Computed values

Compound, System, Functional, Remark, Result
gas-phase dissociative electron attachment e⁻ + Mo(iPrCp) → Mo⁻ + iPrCp, -, B2GP-PLYP-D3(BJ)//ωB97X-D3(BJ), not checked against measurements, thermochemical onset at 0 K 1.87 eV
*W(CH3)4 → *W(CH3)3 + *CH3 on the Si-terminated (112) facet of tetragonal-phase WSi2, -, RPBE//rev-vdW-DF2, this method puts whole depositions too far uphill, "reaction energy E_rxn, non-interacting separate adsorbates -1.40 eV"
"ZnO(0001) (wurtzite, hydroxylated, bridging OH 5.6/nm²)", "band of the rock of CH3 bonded to Si (mixed with the antisymmetric Si-C stretch of CH3 bonded to Si; the 3rd highest in wavenumber of 3 such; 2 modes per cell) at the reacting site after the step O-H* + SiMe3(NMe2) → O-SiMe3* + HNMe2, 1.1 nm² per periodic cell", PBEsol, not checked against measurements; the slab has an unscreened polarization field; the product may have lower forms, IR intensity per cell from the dynamic dipole normal to the surface 0.1 km/mol
CNH2* dissociation into NH2* and C* on W(110), -, r2SCAN+rVV10//rev-vdW-DF2, not checked against measurements, "reaction energy E_rxn, non-interacting separate adsorbates -0.98 eV"
CHOH(a) → COH(a) + H(a) on the Si-terminated (111) face of NiSi2, -, rev-vdW-DF2, this method missed its lab check, activation energy from the adsorbed reactant 1.43 eV
gaseous BH2(iPr), name: isopropylborane, binary-encounter-Bethe (BEB) theory on Hartree-Fock orbitals with an ωB97M-V threshold, not checked against measurements, 12 eV total electron ionisation (EI) cross-section 0.146 Å²; 15 eV total electron ionisation (EI) cross-section 1.01 Å²; 20 eV total electron ionisation (EI) cross-section 3.46 Å²; 30 eV total electron ionisation (EI) cross-section 7.16 Å²; 50 eV total electron ionisation (EI) cross-section 10.2 Å²; 70 eV total electron ionisation (EI) cross-section 10.8 Å²
CHCH(O)CHC* + O* → CCHCH(C)O* + OH* step on the (0001) surface of Ru, -, rev-vdW-DF2, not checked against measurements, "reaction energy E_rxn, non-interacting separate adsorbates 0.46 eV"
"amorphous Al2O3 with 7.2 OH per nm², carrying the product of MoCl5 → MoCl4* + Cl* (with one of the surface's O pulled off it and onto the Mo in the product's settled form, so that the unit has no bond to the surface)", "H2 adsorbed, in-plane cell area 1.11 nm²", transition-state theory on rev-vdW-DF2//r2SCAN+rVV10, not checked against measurements; one patch of a glass that a learned potential made; the precursor's own reaction is doubtful; the slab has a lower form, log10 of the molecular desorption rate constant in s⁻¹ at 150 °C 12.3; log10 of the molecular desorption rate constant in s⁻¹ at 250 °C 12.2; log10 of the molecular desorption rate constant in s⁻¹ at 350 °C 12.2; log10 of the molecular desorption rate constant in s⁻¹ at 450 °C 12.1
"a single Ir adatom at a B step (with a triangular microfacet), with Sb in every second site of its edge, of Ir(111)", -, transition-state theory on r2SCAN+rVV10, "this method missed its lab check on barriers; the search for paths was incomplete; the adatom is metastable, as it's lower once it enters or rearranges the surface; a saddle lies slightly off the traced path; the added element's arrangement is assumed; the prefactor is assumed, and may be tenfold off", step-down rate per path via exchange with a step-edge atom at 25 °C 11000 s⁻¹; step-down rate per path via exchange with a step-edge atom at 100 °C 510000 s⁻¹; step-down rate per path via exchange with a step-edge atom at 250 °C 4.1e+07 s⁻¹; step-down rate per path via exchange with a step-edge atom at 400 °C 4.6e+08 s⁻¹
a free-standing (011) film of 4 cation layers cut from polar orthorhombic (Pca21) Hf0.5Zr0.5O2, "polar axis c, Hf and Zr in alternate planes, bare", r2SCAN+rVV10, not checked against measurements; includes the effect of the field from its faces' net charge; it may have no barrier to the lower form; only metastable, "surface excess energy per unit area relative to the parent crystal, averaged over both sides 2.024 J/m^2; energy with respect to the bulk monoclinic (P21/c) phase 1222.2 meV per cation; E_rel with respect to the lowest minimum located for this film 305 meV per cation"
2H-aluminum nitride, "Mo(i), in the most stable geometry along its diffusion pathway", PBEsol, not checked against measurements, "relaxation volume at charge +2, Fermi level at the top of the valence band 15.2 Å^3; Ω_rel for q = +2 with E_F at the conduction-band minimum 28.4 Å^3"
Mo(CH2CHCH2)_ads → Mo_ads + CH2CHCH2_ads on molybdenum (321), -, optB88-vdW//rev-vdW-DF2, "the same calculation in rev-vdW-DF2 missed its lab check; the barrier may be too low, as DFT didn't follow the whole path", activation energy from the adsorbed reactant 0.63 eV
a-Si3N4 with 4.3 NH2/nm² and 4.3 NH/nm², "reaction RuCpEt(CO)2 → RuC9H10O2* (in which the surface's Si-N bond parts; RuCpEt(CO)2 = dicarbonyl(cyclopentadienyl)(ethyl)ruthenium) at a full inhibitor layer of acetic acid (bound by AcOH + NH2* → C2H3O2* + NH3; 4.3 per nm²), less one molecule per cell,, supercell area 1.16 nm², p_gas = 10 Pa", transition-state theory on rev-vdW-DF2//r2SCAN+rVV10, not checked against measurements; its edge-sharing tetrahedra may be unusually reactive; one patch of a glass that a learned potential made; the slab has a lower form; with estimated vibrations, "activation energy of the reaction from the adsorbed state, from the local Arrhenius slope at 250 °C 1.43 eV; log10 k_fwd (k_fwd in s⁻¹, adsorbed reactant) at 250 °C -2.7; log k_b (base 10, backward reaction, s⁻¹) at 250 °C 0.0; lg(r_f / s⁻¹) per site, reverse reaction excluded, T = 250 °C -10.6"
Ga-Zn-O in the amorphous phase (Ga:Zn at. ratio 2:1), "O atom (neighbours Ga at 1.91 Å (which has 3 O), Ga at 1.92 Å (4 O), Ga at 1.92 Å (4 O), Zn at 2.36 Å (4 O); 3.17 Å from the defect) at an O vacancy (charge +1; the missing O was bonded to 2 Ga and 1 Zn; nearest metals Zn at 1.6 Å, Ga at 1.7 Å, Ga at 2.7 Å, Ga at 3.2 Å and Ga at 3.5 Å)", HSE06 on r2SCAN geometries, a learned potential made the glass; this form is never the stable one in HSE06, s-channel spin population in the atom's projector augmented-wave sphere 0.004 electrons; p-projected spin density integrated over the atomic PAW sphere 0.055 electrons
the reaction Rh(cyclo[CH2CH2CHCHCH2CHCHCH])(acac)* → Rh(acac)* + cyclo[CH2CH2CHCHCH2CHCHCH]* on Rh(211), acac: acetylacetonate, RPBE//rev-vdW-DF2, this method puts whole depositions too far uphill, "reaction energy E_rxn, non-interacting separate adsorbates -0.22 eV"
the gas-phase reaction AuCl(C2H4) → AuCl + C2H4, -, PBE0-D3(BJ), this method missed its lab check, bond dissociation enthalpy at 298 K 204.2 kJ/mol; entropy change of the reaction at 298 K and 1 bar 148 J/(mol K)